Task: estimate the HSE06 with spin-orbit coupling result for Hg2O (P3_121, trigonal).
Answer: HSE06-calculated overall uniaxial share of spin polarisation at the conduction band edge 98 %, ΔE_valley (VBM, HSE06) 1 meV and direct–fundamental bandgap difference ΔEg in HSE06 with SOC 0.89 eV

Task: estimate the HSE06 with spin-orbit coupling result for TaON (Pca2_1, orthorhombic).
Answer: HSE06-calculated overall uniaxial share of spin polarisation at the conduction band edge 92 %, ΔE_valley (VBM, HSE06) 0.000 meV and direct–fundamental bandgap difference ΔEg in HSE06 with SOC 0.01 eV

Task: estimate the HSE06 with spin-orbit coupling result for KBa2SnBiH2(CN2) (P3m1).
Answer: HSE06-calculated overall uniaxial share of spin polarisation at the conduction band edge 50 %, direct–fundamental bandgap difference ΔEg in HSE06 with SOC 0.01 eV, ΔE_valley (VBM, HSE06) 0.000 meV, relative weight of the Rashba component in the HSE06 conduction-band-edge spin texture 100 % and Rashba character of the spin texture around the valence band maximum in HSE06 0.00 %

Q: What does HSE06 with spin-orbit coupling give for Ge4AsTe4 (Cm, monoclinic)?
A: The HSE06-calculated overall uniaxial share of spin polarisation at the conduction band edge is 51 %, the ΔE_valley (VBM, HSE06) is 175 meV and the direct–fundamental bandgap difference ΔEg in HSE06 with SOC is 0.29 eV.

Task: estimate the HSE06 with spin-orbit coupling result for Bi2(CO3)F4 (Ama2, orthorhombic).
Answer: HSE06-calculated overall uniaxial share of spin polarisation at the conduction band edge 58 %, ΔE_valley (VBM, HSE06) 14 meV and direct–fundamental bandgap difference ΔEg in HSE06 with SOC 0.04 eV

Task: estimate the HSE06 with spin-orbit coupling result for LaTaON2 (Pna2_1, orthorhombic).
Answer: HSE06-calculated overall uniaxial share of spin polarisation at the conduction band edge 86 %, ΔE_valley (VBM, HSE06) 0.000 meV and direct–fundamental bandgap difference ΔEg in HSE06 with SOC 0.02 eV

Task: estimate the HSE06 with spin-orbit coupling result for (NH4)3PbBiGe2Te4F4 (R3m, rhombohedral).
Answer: HSE06-calculated overall uniaxial share of spin polarisation at the conduction band edge 50 %, ΔE_valley (VBM, HSE06) 0.000 meV and direct–fundamental bandgap difference ΔEg in HSE06 with SOC 0.00 eV

Task: estimate the HSE06 with spin-orbit coupling result for BiScO3 (R3c, rhombohedral).
Answer: HSE06-calculated overall uniaxial share of spin polarisation at the conduction band edge 90 %, ΔE_valley (VBM, HSE06) 13 meV and direct–fundamental bandgap difference ΔEg in HSE06 with SOC 0.06 eV